{"formula": "CdZn5O6", "sg": "Cm, monoclinic", "case": "+2% uniaxial strain along [100]", "xc": "DFT (PBE)", "calculated bandgap energy [eV]": 0.40}
{"formula": "1T-stannic selenide", "case": "+2% biaxial strain in the (0001) plane, other dimensions held", "xc": "r²SCAN+rVV10", "energy difference ΔE with respect to the unstrained lattice [meV/atom]": 8.582, "average in-plane normal stress (+ tensile, − compressive) [GPa]": 2.560}
{"formula": "ordered MoS1.5Se0.5", "sg": "Imm2, orthorhombic", "case": "+3% biaxial strain in the (001) plane", "xc": "PBE+D3(BJ)", "energy difference ΔE with respect to the unstrained lattice [meV/atom]": 12.11, "average in-plane normal stress (+ tensile, − compressive) [GPa]": 3.526}
{"formula": "V2WCN2", "sg": "Pm, monoclinic", "xc": "DFT (PBEsol)", "near-Fermi-level density of states (DOS, window half-width ≈ 0.2 eV) [states/eV per atom]": 0.297}
{"formula": "Cd3MnAs2I2", "sg": "P3m1", "case": "+2% uniaxial strain along [1-100], other dimensions held", "xc": "DFT (PBEsol)", "magnetization M [Bohr magnetons per atom]": 0.62}
{"formula": "Al3AsSb2", "sg": "P3m1, trigonal", "xc": "DFT-LDA", "directionally averaged hole effective mass (harmonic mean) [m₀]": 0.164}
{"formula": "tungstenite (tungsten(IV) sulfide)", "sg": "P6_3/mmc, hexagonal", "case": "-1.5% biaxial strain in the (0001) plane", "xc": "rVV10", "a-axis length [Å]": 3.165, "unit-cell parameter c [Å]": 12.57, "ρ_calc [g cm⁻³]": 7.551, "average nearest-neighbour interatomic distance [Å]": 2.430, "shortest bond length from W to its first coordination sphere [Å]": 2.430, "longest W bond length in the first coordination shell [Å]": 2.430, "observed": "unstrained WS2 (hexagonal, P63/mmc): a = 3.155, c = 12.35 Å; unstrained WS2 (tungstenite, P63/mmc): density 7.7325 g/cm³ (X-ray)"}
{"formula": "zinc monosulfide", "sg": "P3m1, trigonal", "xc": "DFT (PBEsol)", "electron effective mass m* [m₀]": 0.18, "observed": "ZnS (hexagonal (C6v)): electron mass 0.28 m_e (single crystal)"}
{"formula": "InBN2", "sg": "P3m1", "xc": "DFT (PBE)", "calculated lowest direct bandgap [eV]": 0.768}
{"formula": "ordered BaZr0.5Ti0.5Te3", "sg": "P-3m1, trigonal", "xc": "PET-OMAD-S (machine-learned potential)", "elastic stiffness c11 [GPa]": 57.22, "elastic stiffness c12 [GPa]": 34.97, "elastic stiffness c13 [GPa]": 18.07, "elastic stiffness c33 [GPa]": 69.64, "elastic stiffness c44 [GPa]": -1.61}
{"formula": "Cu2Nb2O7", "sg": "C2", "xc": "DFT (PBE)", "ρ_calc [g cm⁻³]": 3.462, "average nearest-neighbour interatomic distance [Å]": 1.856, "a-axis length [Å]": 9.478, "unit cell dimension b [Å]": 8.461, "unit-cell parameter c [Å]": 5.985, "∠(a, c) of the conventional cell [degrees]": 121.9}
{"formula": "ordered In0.375Ga0.625Te0.125Se0.875", "sg": "Cm, monoclinic", "case": "+0.8% biaxial strain in the (100) plane", "xc": "PBE+D4", "calculated bandgap energy [eV]": 0.31}
{"formula": "PbSrTi2O6", "sg": "P4/mmm, tetragonal", "xc": "GW (G0W0@PBE)", "calculated lowest direct bandgap [eV]": 3.206}
{"formula": "orthorhombic TiNiSi", "sg": "Pnma", "case": "+2% biaxial strain in the (001) plane, other dimensions held", "xc": "PET-OMAD-S (machine-learned potential)", "energy difference ΔE with respect to the unstrained lattice [meV/atom]": 12.06, "average in-plane normal stress (+ tensile, − compressive) [GPa]": 7.223}
{"formula": "Zn2Al2O5", "sg": "P6_3/mmc, hexagonal", "xc": "revPBE", "remark": "doubtful: it includes the strain energy of another functional's geometry", "E_f [eV/atom]": -2.13}
{"formula": "ZrAl", "sg": "R-3m, rhombohedral", "xc": "DFT (PBE)", "ρ_calc [g cm⁻³]": 4.867, "average nearest-neighbour interatomic distance [Å]": 3.023, "a-axis length [Å]": 3.088, "unit-cell parameter c [Å]": 14.65, "average distance from the Zr site to its 12 nearest neighbors [Å]": 3.056, "observed": "ZrAl (Cmcm): density 5.02 g/cm³ (X-ray density, Guinier X-ray diffraction)"}